DFT results

Q: What does SevenNet-l3i5 (machine-learned potential) give for K$_{2}$NaInI$_{4}$ in P2/m?
A: The bulk modulus B is 12 GPa.

Q: What does r2SCAN give for neutral antisite Br on the Cl sublattice in a sheet of AgBrCl (36-atom cell, chemical potentials of the pure elements)?
A: The defect formation enthalpy ΔH$_{f}$ is 0.1 eV.

Task: estimate the PET-OMat-S (machine-learned potential) result for the (110) surface of Y3ScAl4 in P4/mmm (7.4 Å film).
Answer: E$_{surf}$ 1.1 J m-2

Task: estimate the LDA result for TiNb$_{3}$C$_{2}$N$_{2}$ in I4/mmm.
Answer: D(E) averaged from about 0.2 eV below to about 0.2 eV above E$_{F}$ 0.407 states/eV per atom

Q: What does OFR2 give for a neutral Se vacancy in Y$_{3}$SeS$_{2}$ in P$\bar{3}$m1 (24-site supercell)?
A: The D(E) averaged from about 0.4 eV below to about 0.4 eV above E$_{F}$ is 0.491 states/eV per atom.

Task: estimate the LDA result for ZrIrSn in Pnma.
Answer: D(E) averaged from about 0.4 eV below to about 0.4 eV above E$_{F}$ 0.519 states/eV per atom

Q: What does MS-B86bl give for TaWAs2 in Amm2 (remark: doubtful: it includes the strain energy of another functional's geometry)?
A: The ΔH$_{mix}$ relative to WAs (Cmcm) and TaAs (Cmcm) is 9.569 meV/atom.

Q: What does HSE06 give for neutral antisite Mo on the Zr sublattice (site 2 of 2) in Zr$_{3}$Nb$_{2}$MoN$_{6}$ in P$\bar{6}$m2 (48-atom cell, chemical potentials of the pure elements) (remark: doubtful: it includes the strain energy of another functional's geometry)?
A: The defect formation enthalpy ΔH$_{f}$ is 2.3 eV.

Task: estimate the PET-OMat-S (machine-learned potential) result for a neutral C vacancy (site 1 of 8) in Ta4MoSi3C8 in P3m1 (48-atom cell, from the pure elements).
Answer: defect formation enthalpy ΔH$_{f}$ 1.7 eV

Q: What does HSE06 give for the (010) surface of Ga2SSe2 in Cm (5.6 Å film)?
A: The electron affinity χ is 3.9 eV.

Task: estimate the PET-OMAD-S (machine-learned potential) result for a neutral Al vacancy (site 2 of 4) in ordered Sr$_{0.75}$Ca$_{0.25}$Al$_{2}$ in Cm (36-atom cell, chemical potentials of the pure elements).
Answer: defect formation enthalpy ΔH$_{f}$ 1.3 eV

Q: What does HSE06 give for a substitutional P impurity at the Ge site (next to 2 Ge and 2 Si) in Sn$_{3}$Ge$_{4}$Si$_{5}$ in Pm (site fraction 1/8)?
A: The substitution energy is 0.6 eV.

Q: What does r2SCAN+rVV10 give for AgZn5 in P-62m?
A: The D(E) averaged from about 0.4 eV below to about 0.4 eV above E$_{F}$ is 0.175 states/eV per atom.

Task: estimate the HSE06 result for a neutral Ag vacancy in BaAgAuSnSe$_{4}$ in C2 (32-atom cell, chemical potentials of the pure elements) (remark: doubtful: it includes the strain energy of another functional's geometry).
Answer: defect formation enthalpy ΔH$_{f}$ 0.8 eV

Task: estimate the PBEsol result for the (100) surface of LaPd$_{4}$Sn$_{2}$ in P4$_{2}$/mnm (film 4.0 angstroms in thickness).
Answer: E$_{surf}$ 1.5 J m-2

Q: What does PBEsol+DMFT give for a free-standing 2D crystal of NiNb$_{2}$S$_{4}$Se$_{2}$ in C2/m (layer count 1)?
A: The largest local d moment surviving at long times in the paramagnet is 0.068 μB, the maximum short-time (τ = 0) d-shell moment is 1.656 μB and the quasiparticle mass enhancement is 1.096.